Simulation summary

Compound & Case & Method & Remark & ¹¹⁵In nuclear quadrupole coupling constant (C_Q) [MHz] & ηQ \\
\hline
amorphous InGaZnO₄ generated with a cooling rate of 270 K/ps & In atom (bonded to 6 O; 3.66 Å from the defect) at interstitial H (charge -1; as H on metal; nearest metals Zn at 1.7 Å, In at 1.9 Å, Zn at 2.6 Å, Ga at 2.8 Å and Ga at 3.0 Å) & r2SCAN & such values missed their lab check, which had only other elements; a learned potential made the glass; usually not the lowest form at this charge & 168 & 0.22 \\